First-principles data

Mo2V3 [R-3m], (11-20) facet, 4.2 Å film by HSE06 → vacuum work function 4.53 eV
IrRu3Hf4 [I4/mmm], (100) facet, 4.6 Å film by r2SCAN → E_surf 2.12 J/m^2
Al2Pd4YLa [P-6m2] by OFR2 → density of electronic states g(E) within roughly 0.4 eV on either side of the Fermi level 0.550 states/eV per atom
HfLa2SrO6 [R3], N on the O site (N_O) (next to 1 Hf, 2 La and 1 Sr), 1 in 18 by HSE06 → lattice parameter a 6.005 Å, c 15.36 Å, avg. dopant–NN distance (4 neighbors) 2.408 Å, relative change in volume per atom 0.538 %
Ga4In2PSb5 [P3m1], neutral Sb-on-Ga antisite defect (Sb_Ga) (site 2 of 4), 48-atom cell by HSE06 → computed energy gap between occupied and unoccupied states 0.050 eV
PbLiBr3 [P21/m], Ga on the Pb site (Ga_Pb), 1 in 6 by MS1 → total spin magnetic moment of the cell 0.998 Bohr magnetons, largest on-site spin moment 0.383 Bohr magnetons
Mo2WZrS8 [P3m1], Fe on the Mo site (Fe_Mo) (site 2 of 2), 1 in 8 by HSE06 (remark: doubtful: it includes the strain energy of another functional's geometry) → substitution energy 3.57 eV
Al3V2 [P4132], (001) facet, 6.6 Å film by HSEsol → computed bandgap energy 0.00 eV
SnCu4Be2GeS8 [C2] by SCAN0 → median of the energy distribution of optical transitions 7.403 eV
La3Rh2In3 [P-62m] by HSE06 → elastic constant C33 89.27 GPa, elastic constant C44 34.77 GPa, VRH Poisson's ratio 0.337, longitudinal wave velocity of the polycrystalline aggregate 3.652 km/s, speed of sound (shear waves, polycrystal) 1.813 km/s, ΘD (elastic) 205.4 K
CrKS2 [P-3m1], (11-20) facet, 7.2 Å film by mBEEF → EA 3.15 eV
Ag2Pt3, slab model of the (0001) surface, about 12 Å thick by r2SCAN-L → density of electronic states g(E) within roughly 0.2 eV on either side of the Fermi level 0.561 states/eV per atom
PtCo2Rh, slab model of the (100) surface, about 7 Å thick, with Al for the outermost Co by PBEsol → vacuum work function 4.98 eV
Ti3Nb3Ge4 [C2] by rev-vdW-DF2 → density of electronic states g(E) within roughly 0.4 eV on either side of the Fermi level 0.469 states/eV per atom
wurtzite BN, In on the B site (In_B), 1 in 36 by evGW0@r2SCAN → computed maximum bandgap in the neighbourhood of the Fermi energy 6.551 eV, computed energy gap between occupied and unoccupied states 6.551 eV [experiment: undoped BN (phase not stated): band gap = 6.4 eV (300 K, indirect)]
SrNiCuGa [R3m] by HSE06 → density of electronic states g(E) within roughly 0.4 eV on either side of the Fermi level 0.411 states/eV per atom